Simulation summary

| Formula | Case | Theory | Remark | Result |
|---|---|---|---|---|
| hexagonal AlN (P63mc) with S substituting for 2.78% of the N atoms (1.3×10²¹ cm⁻³) | neutral dopants in periodic images, cell of undoped host at r2SCAN, C_s, no SOC | TASK on r2SCAN geometries | not checked against measurements | sulfur character of the conduction band edge 1.1 %; conduction band edge spin splitting (minority minus majority) -0.123 eV |
| Cl-adsorbed GaAs(110) (θ = 13.3 Cl/nm², initially adsorbate-free surface) | simulation cell with a 1.35 nm² cross-section parallel to the surface | HSE06//r2SCAN+rVV10 | a rebuilt layer, which a real surface needn't reach; r2SCAN+rVV10 missed its lab check on level shifts | energy of the highest occupied electronic state in the slab's upper half, with the vacuum level at zero -7.27 eV; LUMO energy of the top half of the slab with respect to the vacuum level -5.24 eV |
| fluorinated α-Al2O3(0001) with 10.2 F/nm² | reaction Al* + 3 F* + CH3OH(g) → Al vacancy + AlF2(OCH3)(g) + HF(g) at a top Al atom (originally bonded to 3 F and 3 O), for a reconstructed variant of the surface, lateral cell area 1.37 nm² | RPBE//r2SCAN+rVV10 | r2SCAN+rVV10 missed its lab check on which materials etch; the surface has many rebuilt forms, and lower ones may exist | energy change of the overall reaction per etched atom 3.29 eV |
| (100)-oriented LiF surface | ligand transfer F* + Zn(C2H5)2 → C2H5* + ZnF(C2H5), which hands C2H5 to a top Li atom (originally bonded to 5 F), simulation cell with a 1.18 nm² cross-section parallel to the surface | ωB97M-V//r2SCAN+rVV10 | r2SCAN+rVV10 missed its lab check on barriers; a higher saddle may lie on the way; no saddle was found | E_a,overall (largest rise from any state to a later one, incl. desorption) 2.99 eV |